First-principles data

hexagonal AuNaF2 (P63/mmc, #194) was studied in r2SCAN, where its strong-absorption onset (α = 10 μm⁻¹) equals 2.354 eV, its refractive index at 589 nm equals 2.428, its refractive index at 193 nm equals 1.454 and its extinction coefficient κ (λ = 193 nm) equals 0.687.

tetragonal Ca2LiNS (P4/mmm, #123) was studied in HSE06, where its strong-absorption onset (α = 10 μm⁻¹) equals 3.646 eV, its reflectance (589 nm) equals 16.98 %, its refractive index at 589 nm equals 2.402, its extinction coefficient κ (λ = 589 nm) equals 0.025, its refractive index at 193 nm equals 2.245 and its extinction coefficient κ (λ = 193 nm) equals 1.329.

Within LAK, Pb6SiO8 (F-43m) (on the lattice of Sn6SiO8) is found to have a strong-absorption onset (α = 10 μm⁻¹) of 3.466 eV, a reflectance (589 nm) of 16.36 %, a refractive index at 589 nm of 2.358, an extinction coefficient κ (λ = 589 nm) of 0.000, a refractive index at 193 nm of 1.605 and an extinction coefficient κ (λ = 193 nm) of 1.598.

tetragonal YAsO2F2 (P-4m2, #115) was studied in r2SCAN, where its strong-absorption onset (α = 10 μm⁻¹) equals 2.981 eV, its reflectance (589 nm) equals 18.42 %, its refractive index at 589 nm equals 2.504, its extinction coefficient κ (λ = 589 nm) equals 0.000, its refractive index at 193 nm equals 2.155 and its extinction coefficient κ (λ = 193 nm) equals 0.855.

tetragonal HgLi2Te2 (I4/mmm, #139) was studied in r2SCAN+D3(BJ), where its strong-absorption onset (α = 10 μm⁻¹) equals 2.596 eV, its reflectance (589 nm) equals 24.62 %, its refractive index at 589 nm equals 2.952, its extinction coefficient κ (λ = 589 nm) equals 0.216, its refractive index at 193 nm equals 1.528 and its extinction coefficient κ (λ = 193 nm) equals 2.050.

tetragonal Sr2LiNS (P4/mmm, #123) was studied in CAM-B3LYP, where its strong-absorption onset (α = 10 μm⁻¹) equals 5.639 eV, its reflectance (589 nm) equals 11.01 %, its refractive index at 589 nm equals 1.993, its extinction coefficient κ (λ = 589 nm) equals 0.000, its refractive index at 193 nm equals 2.510 and its extinction coefficient κ (λ = 193 nm) equals 0.534.

Within rMGGAC, tetragonal BiCdO2I (I4mm, #107) is found to have a strong-absorption onset (α = 10 μm⁻¹) of 3.651 eV, a reflectance (589 nm) of 18.12 %, a refractive index at 589 nm of 2.482, an extinction coefficient κ (λ = 589 nm) of 0.000, a refractive index at 193 nm of 2.092 and an extinction coefficient κ (λ = 193 nm) of 1.516.

Within HSE06, delafossite GaAgO2 (R-3m, #166) is found to have a strong-absorption onset (α = 10 μm⁻¹) of 4.483 eV, a reflectance (589 nm) of 16.18 %, a refractive index at 589 nm of 2.346, an extinction coefficient κ (λ = 589 nm) of 0.000, a refractive index at 193 nm of 2.105 and an extinction coefficient κ (λ = 193 nm) of 2.022.

Within r2SCAN, hexagonal CuBiO2 (P63/mmc, #194) is found to have a strong-absorption onset (α = 10 μm⁻¹) of 2.335 eV, a reflectance (589 nm) of 25.00 %, a refractive index at 589 nm of 2.996, an extinction coefficient κ (λ = 589 nm) of 0.102, a refractive index at 193 nm of 1.612 and an extinction coefficient κ (λ = 193 nm) of 1.686.

cubic CsRbO (F-43m, #216) was studied in HSE06, where its strong-absorption onset (α = 10 μm⁻¹) equals 3.867 eV, its reflectance (589 nm) equals 9.339 %, its refractive index at 589 nm equals 1.880, its extinction coefficient κ (λ = 589 nm) equals 0.000, its refractive index at 193 nm equals 1.699 and its extinction coefficient κ (λ = 193 nm) equals 0.519.